First-principles data

BiSiSe₃ (space group R3̄)
functional: a fit to the RPA's screening (on r2SCAN's bands)
inverse screening length μ: 1.18 Å⁻¹

CaCdC₂O₆ (space group R32)
functional: a fit to the RPA's screening (on r2SCAN's bands)
inverse screening length μ: 1.44 Å⁻¹

LiAlSeBr2 (space group Cc)
functional: a fit to the RPA's screening (on r2SCAN's bands)
inverse screening length μ: 1.16 Å⁻¹

NaBC (space group R3m)
functional: a fit to the RPA's screening (on r2SCAN's bands)
inverse screening length μ: 1.29 Å⁻¹

PbCl2 (space group P-62m)
functional: a fit to the RPA's screening (on r2SCAN's bands)
inverse screening length μ: 1.26 Å⁻¹

CaB2Se4 (space group Cccm)
functional: a fit to the RPA's screening (on r2SCAN's bands)
inverse screening length μ: 1.26 Å⁻¹

Rb₅S₂Cl (space group P2₁/c)
functional: a fit to the RPA's screening (on r2SCAN's bands)
inverse screening length μ: 1.17 Å⁻¹

orthorhombic InAgS₂
functional: a fit to the RPA's screening (on r2SCAN's bands)
inverse screening length μ: 1.23 Å⁻¹

Ca₃N₂ (calcium nitride) (space group P3̄m1)
functional: a fit to the RPA's screening (on r2SCAN's bands)
inverse screening length μ: 1.32 Å⁻¹

Ca₃C₃Cl₂ (space group C2/m)
functional: a fit to the RPA's screening (on r2SCAN's bands)
inverse screening length μ: 1.30 Å⁻¹

Ca₂BCN (space group Cm)
functional: a fit to the RPA's screening (on r2SCAN's bands)
inverse screening length μ: 1.34 Å⁻¹